First-principles data

GaInO3 in Cm, -2% uniaxial strain along [010]; PBEsol; strain-induced change in total energy 3.348 meV atom⁻¹; uniaxial stress (tension positive) -4.546 GPa
Al2GaSb2As in Imm2, +1.5% biaxial strain in the (001) plane; PBE; strain-induced change in total energy 3.057 meV atom⁻¹; half-trace of the in-plane stress tensor (compression negative) 1.216 GPa
SnPb4S4Se in R3m, -1.6% biaxial strain in the (11-20) plane; PBE; strain-induced change in total energy 4.509 meV atom⁻¹; half-trace of the in-plane stress tensor (compression negative) -1.652 GPa
NiVSi in F-43m, +3% biaxial strain in the (111) plane; PBEsol (remark: doubtful); strain-induced change in total energy 23.21 meV atom⁻¹
InAl5N6 in P31m, +3% biaxial strain in the (0001) plane, other dimensions held; PBE; strain-induced change in total energy 27.08 meV atom⁻¹; half-trace of the in-plane stress tensor (compression negative) 11.89 GPa
alpha-cristobalite silicon dioxide, +2.25% shear strain between [110] and [001]; PBE; strain-induced change in total energy 1.458 meV atom⁻¹; τ_shear 1.504 GPa
Bi2Se2Te, isolated sheet, +1.5% biaxial strain in its plane; PET-OMat-S (machine-learned potential); strain-induced change in total energy 2.713 meV atom⁻¹; average in-plane stress σ2D (+ tensile, − compressive) 0.868 N/m
ordered CdSe0.2Te0.8 in I-4, +4.5% uniaxial strain along [110], other dimensions held; PET-OMat-S+D3(BJ) (machine-learned potential); strain-induced change in total energy 11.90 meV atom⁻¹; uniaxial stress (tension positive) 2.472 GPa
PtCo3SnS2 in R-3m, +1.6% uniaxial strain along [0001], other dimensions held; PET-OMat-S (machine-learned potential); strain-induced change in total energy 2.389 meV atom⁻¹; uniaxial stress (tension positive) 3.086 GPa
CuIn4AuSn4 in C2, +0.75% biaxial strain in the (001) plane; PET-OMat-S (machine-learned potential); strain-induced change in total energy 0.623 meV atom⁻¹; half-trace of the in-plane stress tensor (compression negative) 0.514 GPa
Ga5BAs6 in P3m1, +3% biaxial strain in the (10-10) plane; SevenNet-l3i5 (machine-learned potential); strain-induced change in total energy 13.71 meV atom⁻¹; half-trace of the in-plane stress tensor (compression negative) 3.255 GPa
HfMoN2 in P-3m1, +2.25% uniaxial strain along [1-100], other dimensions held; PET-OMAD-S (machine-learned potential); strain-induced change in total energy 6.841 meV atom⁻¹; uniaxial stress (tension positive) 8.953 GPa
CuRbTe in P4/nmm, +1% biaxial strain in the (001) plane; r2SCAN+D3(BJ); strain-induced change in total energy 0.724 meV atom⁻¹; half-trace of the in-plane stress tensor (compression negative) 0.464 GPa
AuTe2I in Pmma, +1.2% biaxial strain in the (001) plane; r2SCAN; strain-induced change in total energy 1.821 meV atom⁻¹; half-trace of the in-plane stress tensor (compression negative) 0.741 GPa
TiZr6GeO16 in C2, -3.6% biaxial strain in the (001) plane; SevenNet-l3i5+D3(BJ) (machine-learned potential); strain-induced change in total energy 17.78 meV atom⁻¹; half-trace of the in-plane stress tensor (compression negative) -8.121 GPa
InBAsSb in Pmm2, -1% biaxial strain in the (001) plane; PET-MAD-S 1.6 (machine-learned potential) (remark: doubtful: it relaxed to a cell whose proportions differ from the given one's by over 8%); strain-induced change in total energy 1.329 meV atom⁻¹; half-trace of the in-plane stress tensor (compression negative) -0.946 GPa
Ga5N2As3 in C2, -3% biaxial strain in the (100) plane; r2SCAN; strain-induced change in total energy 19.75 meV atom⁻¹; half-trace of the in-plane stress tensor (compression negative) -6.150 GPa
cubic LAO, +2% biaxial strain in the (111) plane, other dimensions held; RPBE+D3; strain-induced change in total energy 11.68 meV atom⁻¹; half-trace of the in-plane stress tensor (compression negative) 8.467 GPa
InGaPAs in R3m, +3.6% biaxial strain in the (0001) plane; PBEsol; strain-induced change in total energy 24.12 meV atom⁻¹; half-trace of the in-plane stress tensor (compression negative) 4.348 GPa
HfKCsF6 in P3m1, +2.4% biaxial strain in the (0001) plane; PBEsol; strain-induced change in total energy 1.968 meV atom⁻¹; half-trace of the in-plane stress tensor (compression negative) 1.055 GPa
NbTiHfN3 in I4mm, +1.5% biaxial strain in the (110) plane; PET-OMat-S (machine-learned potential); strain-induced change in total energy 8.904 meV atom⁻¹; half-trace of the in-plane stress tensor (compression negative) 8.135 GPa
carbon (C), isolated sheet, +1.5% biaxial strain in its plane; GFN1-xTB (tight binding); strain-induced change in total energy 16.93 meV atom⁻¹; average in-plane stress σ2D (+ tensile, − compressive) 6.673 N/m
ordered Mg0.4Zn0.6O in Cm, +1.5% uniaxial strain along [100], other dimensions held; LDA; strain-induced change in total energy 1.703 meV atom⁻¹; uniaxial stress (tension positive) 3.533 GPa
Rh6ScC2Se2 in Pm, +3% biaxial strain in the (010) plane, other dimensions held; PET-MAD-S 1.6 (machine-learned potential); strain-induced change in total energy 17.28 meV atom⁻¹; half-trace of the in-plane stress tensor (compression negative) 5.698 GPa
Rb2CdHfSe4 in P-6m2, +1.5% biaxial strain in the (0001) plane; PBE; strain-induced change in total energy 2.894 meV atom⁻¹; half-trace of the in-plane stress tensor (compression negative) 0.856 GPa
K2NaAlF6 in Fm-3m, +0.75% biaxial strain in the (111) plane; PBE+D3; strain-induced change in total energy 0.487 meV atom⁻¹; half-trace of the in-plane stress tensor (compression negative) 0.705 GPa
tetragonal GaMn3, +3% uniaxial strain along [100]; PET-OMat-S (machine-learned potential); strain-induced change in total energy 2.270 meV atom⁻¹; uniaxial stress (tension positive) 3.130 GPa
GePbCSn in P3m1, +1.5% biaxial strain in the (0001) plane; PET-OMat-S (machine-learned potential); strain-induced change in total energy 3.897 meV atom⁻¹; half-trace of the in-plane stress tensor (compression negative) 1.637 GPa
Ge3Sb2Se3Te3 in C2/m, +0.8% biaxial strain in the (001) plane; MACE-MPA-0 (machine-learned potential); strain-induced change in total energy 0.952 meV atom⁻¹; half-trace of the in-plane stress tensor (compression negative) 0.678 GPa
MnCoPd3Ni3 in P-4m2, +3% biaxial strain in the (100) plane; PET-OMat-S (machine-learned potential); strain-induced change in total energy 10.31 meV atom⁻¹; half-trace of the in-plane stress tensor (compression negative) 3.902 GPa
FeNiB2 in Amm2, +1% biaxial strain in the (001) plane, other dimensions held; PBEsol (remark: doubtful); strain-induced change in total energy 3.039 meV atom⁻¹
MnLi2F5 in C2/c, +1% uniaxial strain along [010]; CHGNet 0.3.0 (machine-learned potential) (remark: not the ground state); strain-induced change in total energy 0.208 meV atom⁻¹; uniaxial stress (tension positive) 0.572 GPa